Calculated properties

Crystal, Case, Theory, Result
gaseous LaCl3(py), name: trichloro(pyridine)lanthanum, ωB97M-V//ωB97X-D3(BJ), C 2p character of the added electron's orbital in the geometry-optimised anion 71 %; N 2p character of the added electron's orbital in the geometry-optimised anion 22 %; RMS radius of the excess-electron orbital in the relaxed anion 2.1 angstrom
gaseous Cr(CO)4(PMe3), name: tetracarbonyl(trimethylphosphine)chromium, ωB97M-V//ωB97X-D3(BJ), C 2p character of the added electron's orbital in the geometry-optimised anion 36 %; Cr 3d character of the added electron's orbital in the geometry-optimised anion 33 %; O 2p character of the added electron's orbital in the geometry-optimised anion 16 %; contribution from outside the free atoms' occupied shells to the extra electron's orbital in the optimised anion 6 %; RMS radius of the excess-electron orbital in the relaxed anion 2.0 angstrom